Computed values

1. hydroxylated monoclinic (-111) HfO₂ with surface densities of 2.3 × 10¹⁴ cm⁻² terminal OH, 2.3 × 10¹⁴ cm⁻² bridging OH and 2.3 × 10¹⁴ cm⁻² H₂O, O atom (bonded to H and C, and to Hf of the surface) of intact adsorbed MeOH, adsorption density 0.76 nm⁻²: r2SCAN ΔSCF on r2SCAN+rVV10 geometries (remark: its lab check passed, but had no case like this) core-level O 1s binding energy (from the vacuum level of the adsorbate-free surface, calibrated to one measured line) 538.67 eV, core-level O 1s binding-energy shift (relative to the substrate's own line) 3.94 eV, initial-state part of the O 1s shift (relative to the substrate's own line) 2.36 eV, final-state (screening) part of the O 1s shift (relative to the substrate's own line) 1.58 eV